Computed values

We ran PBE on a (100)-oriented tetragonal Cu2SrSb2 surface (P4/nmm, tetragonal) (4.5-Å-thick slab) and found that its electronic DOS in a window of about ±0.2 eV centered on the Fermi energy is 0.396 states/eV per atom.
When the (010) surface of TiW2 (Cmmm) (13.5 Å film) is calculated with r2SCAN, the electronic DOS in a window of about ±0.2 eV centered on the Fermi energy is 0.986 states/eV per atom.
When a (100)-oriented orthorhombic IrTaSi2 surface (Pmn2_1, orthorhombic) (10.3-Å-thick slab) is calculated with PBEsol, the electronic DOS in a window of about ±0.2 eV centered on the Fermi energy is 0.451 states/eV per atom.
When a (0001)-oriented rhombohedral Pb3Ba surface (R-3m, rhombohedral) (14.3-Å-thick slab) is calculated with r2SCAN, the electronic DOS in a window of about ±0.2 eV centered on the Fermi energy is 0.421 states/eV per atom.
We ran PBEsol on a (11-20)-oriented trigonal WTiC surface (P3m1, trigonal) (7.5-Å-thick slab) and found that its electronic DOS in a window of about ±0.2 eV centered on the Fermi energy is 0.812 states/eV per atom.
We ran PBE on a (100)-oriented monoclinic Co4Ir surface (C2/m, monoclinic) (7.3-Å-thick slab) and found that its electronic DOS in a window of about ±0.2 eV centered on the Fermi energy is 1.363 states/eV per atom, its spin polarisation in the vicinity of the Fermi level is -50.87 % and its largest local spin magnetic moment μ_spin is 1.868 μB.
When a (001)-oriented delta′-dititanium nitride surface (8.8-Å-thick slab) is calculated with PBEsol, the electronic DOS in a window of about ±0.2 eV centered on the Fermi energy is 0.556 states/eV per atom.
We ran WC on a (001)-oriented orthorhombic Ag2Mg surface (Cmcm, orthorhombic) (11.9-Å-thick slab) and found that its electronic DOS in a window of about ±0.2 eV centered on the Fermi energy is 0.342 states/eV per atom.
We ran LDA (VWN) on a (001)-oriented cubic iron surface (Fm-3m, cubic) (20.5-Å-thick slab) (remark: doubtful) and found that its electronic DOS in a window of about ±0.2 eV centered on the Fermi energy is 1.839 states/eV per atom.
When a (11-20)-oriented rhombohedral VTiC2 surface (R-3m, rhombohedral) (6.0-Å-thick slab) is calculated with PBE, the electronic DOS in a window of about ±0.2 eV centered on the Fermi energy is 0.487 states/eV per atom.
We ran RPBE on a (11-20)-oriented hexagonal AgCo surface (P-6m2, hexagonal) (8.1-Å-thick slab) and found that its electronic DOS in a window of about ±0.2 eV centered on the Fermi energy is 1.111 states/eV per atom, its spin polarisation in the vicinity of the Fermi level is -64.92 % and its largest local spin magnetic moment μ_spin is 1.840 μB.
We ran PBE on orthorhombic Ni3Ta (Pmmn, orthorhombic) and found that its electronic DOS in a window of about ±0.2 eV centered on the Fermi energy is 0.631 states/eV per atom.
We ran r2SCAN on a (11-20)-oriented rhombohedral iron palladium surface (R-3m, rhombohedral) (6.8-Å-thick slab) and found that its electronic DOS in a window of about ±0.2 eV centered on the Fermi energy is 0.803 states/eV per atom, its spin polarisation in the vicinity of the Fermi level is -57.95 % and its largest local spin magnetic moment μ_spin is 3.276 μB.
When a 2D sheet of 3R-niobium disulfide (1 layer thick) is calculated with PBE+D3(BJ), the electronic DOS in a window of about ±0.2 eV centered on the Fermi energy is 0.859 states/eV per atom.
When a (11-20)-oriented surface of melonite (nickel ditelluride) (9.6-Å-thick slab) is calculated with PBEsol, the electronic DOS in a window of about ±0.2 eV centered on the Fermi energy is 0.575 states/eV per atom.
When a (0001)-oriented hexagonal Ag3Au surface (P6_3/mmc, hexagonal) (4.7-Å-thick slab) is calculated with PBEsol (remark: doubtful), the electronic DOS in a window of about ±0.2 eV centered on the Fermi energy is 0.260 states/eV per atom.
We ran LDA on the (11-20) surface of NiPd (R-3m) (6.6 Å film) and found that its electronic DOS in a window of about ±0.2 eV centered on the Fermi energy is 1.592 states/eV per atom, its spin polarisation in the vicinity of the Fermi level is -74.28 % and its largest local spin magnetic moment μ_spin is 0.885 μB.
When a (10-10)-oriented rhombohedral AgNi surface (R-3m, rhombohedral) (5.4-Å-thick slab) is calculated with LDA (remark: doubtful), the electronic DOS in a window of about ±0.2 eV centered on the Fermi energy is 1.403 states/eV per atom.
When the (010) surface of YbZrSi2 (Amm2) (8.2 Å film) is calculated with PBE, the electronic DOS in a window of about ±0.2 eV centered on the Fermi energy is 0.784 states/eV per atom.
When trigonal InAgAu3 (P3m1, trigonal) is calculated with PBE, the electronic DOS in a window of about ±0.2 eV centered on the Fermi energy is 0.331 states/eV per atom, the C11 is 90.23 GPa, the C12 is 101.7 GPa, the C13 is 73.19 GPa, the C33 is 112.7 GPa and the C44 is 7.96 GPa.
We ran PBE+D3(BJ) on a 2D sheet of monoclinic Sn2VS6 (C2/m, monoclinic) (2 layers thick) (remark: doubtful) and found that its electronic DOS in a window of about ±0.2 eV centered on the Fermi energy is 0.243 states/eV per atom and its spin polarisation in the vicinity of the Fermi level is 88.83 %.
When the (100) surface of La2NiS4 (I4/mmm) (11.7 Å film) is calculated with PW91, the electronic DOS in a window of about ±0.2 eV centered on the Fermi energy is 0.581 states/eV per atom, the spin polarisation in the vicinity of the Fermi level is -46.36 % and the largest local spin magnetic moment μ_spin is 0.808 μB.
We ran PBE on a (11-20)-oriented hexagonal tungsten mononitride surface (P-6m2, hexagonal) (11.5-Å-thick slab) and found that its electronic DOS in a window of about ±0.2 eV centered on the Fermi energy is 0.513 states/eV per atom.
We ran r2SCAN on monoclinic Zr4CN3 (C2/m, monoclinic) and found that its electronic DOS in a window of about ±0.2 eV centered on the Fermi energy is 0.263 states/eV per atom.